First-principles data

[HSE06 on r2SCAN geometries] substitutionally Mo-doped MgZnO₂ (Pmc21, 12.5% of Mg sites, 2.6×10²¹ cm⁻³), ordered alloy, periodic array of neutral dopants, at the undoped r2SCAN lattice, site symmetry 1, no spin-orbit coupling (remark: not checked against measurements; the host is distorted throughout the cell; another form is close in energy, and other methods may prefer it): calculated ε̄_d(maj) − EV of the in-gap Mo d level, majority spin = 2.15 eV, calculated bottom of the Mo d level in the majority-spin channel within the bandgap, relative to the valence band maximum = 1.81 eV, calculated upper edge of the majority-spin molybdenum d level in the band gap above the valence-band maximum = 2.71 eV, filling of the majority-spin Mo d level in the gap = 100 %, Mo site-projected fraction of the majority-channel Mo d-like gap level = 65 %